Calculated properties

Task: estimate the transition-state theory on optB88-vdW//r2SCAN+rVV10 (no better than guessing on published processes) result for the initial uptake of tricarbonyl(trimethylenemethane)ruthenium after the inhibitor acetic acid (100 Pa; a layer with a one-molecule gap in each cell wherever it stays) on bare Ru(0001) vs. a-HfO2 (6.7 OH/nm²) (precursor gas at 10 Pa) (remark: r2SCAN+rVV10 missed its lab check on sticking probabilities; first steps on ideal surfaces, not a film's selectivity; one patch of a glass that a learned potential made; this approach missed its lab check on selectivity; uptake on HfO2 may be too high; uptake on Ru(0001) is rough).
Answer: log10 of the uptake rate on Ru(0001) over that on HfO2 (350 °C) -5.6